DFT results

With HSE06 hybrid DFT, we obtain for pyrochlore yttrium pyrogermanate (space group Fd-3m) a calculated least direct gap of 5.23 eV and a calculated band gap with spin-orbit coupling of 5.12 eV.
Calculations on the (100) surface plane of AgSb2 (space group C2/c) with RPBE yield an adsorption energy of COOH by RPBE of -0.01 eV, an adsorption energy of HCOO by RPBE of -0.37 eV and an adsorption energy of COOH less that of HCOO by RPBE of 0.364 eV.